Computed values

When Sc<sub>5</sub>Mg<sub>2</sub>Rh<sub>2</sub>Au (P4/mbm) is calculated with DFT (r2SCAN), the single-crystal elastic constant C11 is 103 GPa, the single-crystal elastic constant C12 is 65.3 GPa, the single-crystal elastic constant C13 is 73.2 GPa, the single-crystal elastic constant C33 is 128 GPa, the single-crystal elastic constant C44 is 44.5 GPa and the single-crystal elastic constant C66 is 26.6 GPa. We ran DFT (r2SCAN) on CePt4In (F-43m) and found that its single-crystal elastic constant C11 is 245 GPa, its single-crystal elastic constant C12 is 144 GPa and its single-crystal elastic constant C44 is 81.6 GPa. We ran DFT (r2SCAN) on M-YTaO4 (C2/c) and found that its single-crystal elastic constant C11 is 290 GPa, its single-crystal elastic constant C12 is 84.7 GPa, its single-crystal elastic constant C13 is 150 GPa, its single-crystal elastic constant C22 is 243 GPa, its single-crystal elastic constant C23 is 96.9 GPa and its single-crystal elastic constant C33 is 295 GPa. When SmNi4Si (Cmmm) is calculated with DFT (r2SCAN), the single-crystal elastic constant C44 is 59.1 GPa, the single-crystal elastic constant C55 is 90.4 GPa and the single-crystal elastic constant C66 is 57.8 GPa.